We ran optB88-vdW//r²SCAN+rVV10 on the reaction O-H* + CoCp2 → O-Co(C5H5)* + CpH (CoCp2 = bis(cyclopentadienyl)cobalt) on amorphous Al2O3 surface with an OH density of 7.2 nm⁻² (1.11 nm² cell) (remark: r2SCAN+rVV10 missed its lab check on barriers; a spin crossing wasn't calculated; one patch of a glass that a learned potential made; the slab has a lower form) and found that its activation energy from the adsorbed state is 1.30 eV and its ETS relative to the separated reactants is 0.28 eV.
We ran ωB97M-V//r²SCAN+rVV10 with a CCSD(T) cluster correction on the reaction BH2* → BH* + H* (decomposition of an adsorbed fragment; the group's H moves to a surface C atom that is two bonds from its site) at two neighbouring atoms of a step's edge (C-BH2 and bare C) on otherwise hydrogen-terminated 4H-SiC(0001) surface with steps one bilayer high (2.62 nm² cell) (remark: r2SCAN+rVV10 missed its lab check on barriers) and found that its activation barrier is 1.13 eV.
When the etch step (*O)3Si(OH) + HF(g) + H2O(g) → (*O)3SiF + H2O(g) + H2O(g) (HF replacing OH, with H2O as the proton's relay) on a-SiO2 with a free-OH surface coverage of 1.4 groups/nm² (at the Si that starts bonded to O at 1.62, O at 1.64, O at 1.64 and O at 1.66 Å, whose 1.62 Å bond breaks, 1.45 nm² cell) is calculated with RPBE//r²SCAN+rVV10 (remark: r2SCAN+rVV10 missed its lab check on barriers; a lower adsorbed state, with the proton already passed, may exist; one patch of a glass that a learned potential made; one site of one small amorphous model; other bonds change too; the surface is metastable, as it has a lower form), the activation barrier relative to the adsorbed reactants is 0.52 eV.
When the reaction HfCl4 → HfCl3* + Cl* on clean Rh(111) (0.99 nm² cell) is calculated with r²SCAN+rVV10 (remark: this method missed its lab check on barriers; r2SCAN+rVV10's magnetism here may be an artefact), the activation energy from the adsorbed state is 0.21 eV and the ETS relative to the separated reactants is -2.47 eV.
We ran HSE06-D3(BJ)//r²SCAN+rVV10 on the etch step (*Ge)2GeCl2 + HCl(g) → (*Ge)GeCl3 + *GeH (HCl breaking the Ge-Ge back bond; once the site has reacted with 1 HCl) on Ge(111), with one Cl on each top Ge atom (1.25 nm² cell) (remark: r2SCAN+rVV10 missed its lab check on barriers; a barrierless path may exist; a higher saddle may lie on the way; includes the strain of a crowded layer; other bonds change too; the saddle covers only a later part of the step) and found that its activation barrier relative to the adsorbed state is 1.44 eV, its transition state energy with respect to the separated reactants is 1.26 eV and its overall activation energy, taken as the largest climb from any state to a later one is 1.44 eV.
We ran r²SCAN+rVV10 on the reaction RuCpEt(CO)2 → Ru(C5H5)Et(CO)* + CO (RuCpEt(CO)2 = dicarbonyl(cyclopentadienyl)(ethyl)ruthenium) on AlN(0001) surface terminated by NH2 on three quarters of the top Al and by NH3 on the remaining quarter (1.00 nm² cell) (remark: this method missed its lab check on barriers; a lower path may exist; the polar slab has an unscreened field) and found that its activation energy from the adsorbed state is 2.24 eV and its ETS relative to the separated reactants is 1.59 eV.
When the reaction H(g) + H* → H2(g) (abstraction by a radical) at a surface N adatom on N-adatom 2×2 surface of InN(0001), covered with H (1.30 nm² cell) is calculated with r²SCAN+rVV10 (remark: this method missed its lab check on barriers), the activation barrier relative to the adsorbed state is 0.23 eV, the ETS relative to separated reactants is 0.17 eV, the reverse barrier from the adsorbed products is 0.13 eV and the overall barrier height, largest energy difference between any state and a later, higher one, counting desorption is 0.23 eV.
We ran ωB97M-V//r²SCAN+rVV10 on the reaction Ru(C5H5)* + H2 → RuH(C5H5)* + H* (with that H on an atom that held the fragment) on hydroxylated monoclinic ZrO2(-111), with 4.5 bridging OH per nm², carrying the product of O-H* + RuCp2 → O-Ru(C5H5)* + CpH (1.33 nm² cell) (remark: not checked against measurements; a lower path may exist; the precursor's own reaction is doubtful) and found that its activation energy from the adsorbed state is 1.05 eV and its ETS relative to the separated reactants is 0.93 eV.